wurtzite AlN with 25% Sc on the cation sublattice, the Sc atoms filling neighboring basal planes in turn, Al36Sc12N48 supercell, zero stress; PBEsol; κ_⊥ (static, perpendicular to c, fixed strain) 9.92; static dielectric constant along c at fixed strain 11.18